Computed values

two-dimensional SiSe monolayer with the SnS-type lattice, optimized from a polar starting geometry; r2SCAN+rVV10 (remark: not checked against measurements; another form is lower than the polar one); VBM at Γ relative to the vacuum level above: -5.301 eV; EC − E_vac,top at 0.78 of the Γ→Y path: -3.803 eV
homogeneous gas-phase protolytic reaction between Rh(CH2CHCH2)3 and HBr producing Rh(CH2CHCH2)2Br and CH3CHCH2; ωB97X-D3(BJ); activation entropy at 298 K and 1 bar relative to the separated reactants on the singlet surface: -151.9 J/(mol K); ZPE contribution to ΔH‡ relative to the separated reactants on the singlet surface: 2.6 kJ mol⁻¹
one neon atom on suspended monolayer 1H-MoSe2 with a single top-side selenium vacancy; rev-vdW-DF2 on r2SCAN+rVV10 geometries (remark: r2SCAN+rVV10 missed its lab check on the few such cases measured; new bonds form within the sheet); ΔE (in-pore well, vs. free gas): 2.36 eV
θ-Al2O3 [C2/m], gallium at the aluminum position adjacent to hafnium at the aluminum position, charge 0, spin 1/2, on the Al site with 4 O at a mean 1.77 Å and the Al site with 6 O at a mean 1.93 Å, about C1 symmetry, nucleus: Hf with 6 O at 2.02 to 2.25 Å, part of the defect and with the most spin; PBEsol on HSE06 geometries (remark: hardly checked against measurements for such a metal; this charge is never the stable one; the orbital term is left out, and may be large; the isotropic part lacks core polarization); isotropic hyperfine coupling constant of ¹⁷⁷Hf: 214 MHz; ¹⁷⁷Hf anisotropic hyperfine parameter b (A∥ = a + 2b): 9.33 MHz
alpha-quartz SiO2, aluminum at the silicon position adjacent to sulfur at the oxygen position, charge 0, spin 1/2, about C1 symmetry, nucleus: O with 2 Si at 1.59 to 1.62 Å, 3.02 Å from the atom with the most spin; hybrid DFT (HSE06); spin-up minus spin-down p occupation in the atom's PAW sphere: 0.022 electrons
initially bare Mo(110), then modified (added N: 3.6 per nm²), recoil ejection of MoN from the surface, kick along the outward normal to the group MoN as a whole with ligands that it shared with its neighbours, which has 10 Mo-Mo and 2 N-Mo bonds to the surface and whose Mo lies 1.08 Å below the highest atom, 0.84 nm² cell at 0 K, one trajectory after a recoil of 10.93 eV, the departing fragment being the kicked atoms with any ligands that hung on them, less any that have broken away; r2SCAN molecular dynamics; perpendicular kinetic energy of the ejecting fragment, t = 13.41 fs: 9.15 eV; perpendicular kinetic energy of the ejecting fragment, t = 26.56 fs: 6.82 eV; perpendicular kinetic energy of the ejecting fragment, t = 40.89 fs: 4.97 eV; perpendicular kinetic energy of the ejecting fragment, t = 59.49 fs: 4.04 eV; perpendicular kinetic energy of the ejecting fragment, t = 78.94 fs: 3.46 eV; perpendicular kinetic energy of the ejecting fragment, t = 101.29 fs: 2.12 eV
dissociation of adsorbed SiBrCl into adsorbed SiCl and Br on Mo/Si-terminated tetragonal MoSi2(110); optB88-vdW//rev-vdW-DF2 (remark: the same calculation in rev-vdW-DF2 missed its lab check); activation energy from the adsorbed reactant: 0.06 eV
cubic BN [F-43m], Ti replacing B at a full screw dislocation, 1/2⟨110⟩ Burgers vector, ⟨110⟩ line direction, most stable core configuration found, defect spacing 10.2 Å along the line; HSE06 on r2SCAN geometries (remark: the same calculation in r2SCAN missed its lab check in Si); segregation energy to the dislocation for charge state +1, sign chosen so that positive means attraction: 2.32 eV; segregation energy to the dislocation for charge state 0, sign chosen so that positive means attraction: 2.62 eV
adsorbate-free Ir(111), band of the symmetric Mo-O stretch of O bonded to Ir and Mo (one mode per cell) at the reacting site after the step MoO2Cl2 → MoO2Cl* + Cl*, cell area 1.0 nm²; r2SCAN+rVV10 (remark: the product may have lower forms); average length of the bonds undergoing the stretching vibration: 1.768 Å; interatomic force constant along the bond axis, from the Cartesian Hessian: 30.5 eV/Å²
acetylacetonate release AlH2(acac)* → AlH2* + acac* on platinum (111), acac: acetylacetonate; rev-vdW-DF2 (remark: this method puts whole depositions too far uphill; a bond is so stretched that an adsorbate may be little more than its pieces); reaction energy with each species adsorbed separately: -1.12 eV
ZrHfO4 [Pc], carbon at the oxygen position adjacent to strontium at the hafnium position, polar orthorhombic phase, Hf and Zr in alternate (001) planes, charge +1, spin 1/2, on the O site with 2 Hf and 2 Zr at a mean 2.19 Å, about C1 symmetry, nucleus: Sr with 7 O at 2.26 to 3.08 Å, part of the defect, 3.13 Å from the atom with the most spin; hybrid DFT (HSE06) (remark: this charge is never the stable one); CQ(⁸⁷Sr): 103 MHz; asymmetry parameter η: 0.54; spin-up minus spin-down electron count in the atom's Voronoi cell: -0.001 electrons; integrated d spin density inside the atomic PAW sphere: -0.001 electrons
wurtzite ZnO [P6_3mc], lithium at the zinc position adjacent to lithium at an interstitial site, charge 0, Cs symmetry, local vibrational mode: the 8th highest of 8, in a phonon gap; DFT (r2SCAN) (remark: its lab check passed, but had no case like this; the structure may be metastable in r2SCAN); isotope shift of the harmonic wavenumber for ⁶Li in place of ⁷Li at both of the defect's Li: 5.6 1/cm
the aqueous cleavage of the Si-N bond of Si(NH2)(OH)2-NHSiH3 (a cluster model of silicon nitride) by F⁻ with NH4⁺, 3 further explicit waters, etchant at 1 mol/L, its parts already together, an alternative to the lowest path found, associative path; ωB97M-V/C-PCM//B3LYP-D4 (remark: this method missed its lab check; ωB97M-V's Si-N barriers are far below those from measured etch rates); Gibbs energy of activation at 25 °C taken as the largest increase from the reactants or any preceding minimum: 86.4 kJ mol⁻¹
diamond cubic Si, gold on a lattice site adjacent to tin on a lattice site, charge +1, spin 1, about C3v symmetry, nucleus: Si with 4 Si at 2.35 to 2.36 Å, 5.94 Å from the atom with the most spin, mean of 6 alike; r2SCAN on HSE06 geometries (remark: the ground state is unsure; the isotropic part lacks core polarization); A_iso(²⁹Si): -9.29 MHz; A_dip(²⁹Si) (A∥ = A_iso + 2A_dip): -2.24 MHz
cubic MgO [Fm-3m], boron at the magnesium position adjacent to nitrogen at the oxygen position, defect charge 0, Cs point symmetry; HSE06 at r2SCAN's lattice; B–N bond length at the defect: 1.412 Å
Al7BN8 [Cm], Na on Al's site, an ordered alloy, on the 4b site with 4 N neighbours at a mean 1.90 Å; r2SCAN with HSE06 band edges + a polaron self-interaction correction (remark: a lower state may be missing; the host's gap may be too narrow); double acceptor level (1-/2-) above Ev: 2.30 eV; double acceptor level (1-/2-) below Ec: 2.78 eV
reaction [Ce(C10H12N2O8)(H2O)2]⁻(aq) ⇌ [Ce(C10H12N2O8)(OH)]²⁻(aq) + H2O + H⁺(aq), ligand, in any protonation state: ethylenediaminetetraacetate; r2SCAN-D4/SMD//B3LYP-D4 with 12 explicit outer waters (remark: the same calculation in ωB97M-V/SMD missed its lab check; the method's mean absolute error on like measurements is 2.6 log units; Ce's f orbital was held fixed, which can move it by several kJ/mol); acidity constant pK_a at 25 °C: 9.6
cubic Al3InAs4 [P-43m], tantalum at the aluminum position, ordered alloy; G0W0 from r2SCAN + r2SCAN relaxation energies (remark: spin-orbit coupling matters here, and is left out; less sure for a partly filled d or f shell; not converged with the cell's size; not checked against measurements); double donor level (2+/1+) above Ev: 0.64 eV
monoclinic HfO2 [P21/c], Nb on Hf's site, in its lowest form at each charge; hybrid DFT (HSE06) (remark: not checked against measurements); Ω_rel at q = 0: -1.5 Å3
otherwise H-covered Si(001)-2×1, reaction F* + H* → HF(g) (recombinative desorption) at facing atoms of two dimer rows (Ge-F and Ge-H), 2.36 nm² cell; transition-state theory on HSE06-D3(BJ)//r2SCAN+rVV10 (remark: r2SCAN+rVV10 missed its lab check on barriers; a state with two lone dangling bonds may have a lower, spin-polarized form); decimal log of the per-second rate constant for surmounting the reaction barrier at 400 °C: -2.4; decimal log of the per-second rate constant for surmounting the reaction barrier at 600 °C: 1.2; decimal log of the per-second rate constant for surmounting the reaction barrier at 800 °C: 3.5; decimal log of the per-second rate constant for surmounting the reaction barrier at 1000 °C: 5.1
a-In–Ga–Zn–O with cation ratio In:Ga:Zn = 3:2:1, In atom (neighbours O at 2.05, 2.11, 2.11, 2.13 and 2.28 Å; nearest metal Ga at 2.84 Å; 2.27 Å from the defect) at an O vacancy (charge +2; the missing O was bonded to 1 In, 2 Ga and 1 Zn; nearest metals In at 2.3 Å, Ga at 2.3 Å, Ga at 2.4 Å, Zn at 2.9 Å and Ga at 3.0 Å); DFT (r2SCAN) (remark: such values missed their lab check, which had only other elements; a learned potential made the glass); indium-115 quadrupolar coupling C_Q: 285 MHz; electric field gradient asymmetry parameter: 0.36
cubic GaP, chromium hopping between interstitial positions, path: the lowest for long-range travel, charge +1; DFT (PBEsol) (remark: not checked against measurements); migration energy: 0.78 eV; migration volume ΔVm = ∂Em/∂P: 6.0 Å3; rate of change of the diffusion barrier with equibiaxial tensile strain in the (001) plane: -35 meV/%; lowest (signed) strain coefficient of the migration energy among orientations, under uniaxial tension along [110]: -28 meV/%; largest (most positive) strain coefficient of the migration energy among orientations, under uniaxial tension along [110]: -6 meV/%
amorphous Ga-Zn oxide (Ga:Zn = 1:2), Zn atom (bonded to 4 O at 1.91 to 2.37 Å), defect-free, quenched sample 3; DFT (r2SCAN) (remark: such values missed their lab check; a learned potential made the glass); ⁶⁷Zn NQCC (C_Q): 39.8 MHz; electric field gradient asymmetry parameter: 0.42
surface reaction CH2C(O)CHC(O)O_ads → CHC(O)CHC(O)O_ads + H_ads on single-crystal Rh(100); RPBE//rev-vdW-DF2; activation energy from the adsorbed reactant: 0.80 eV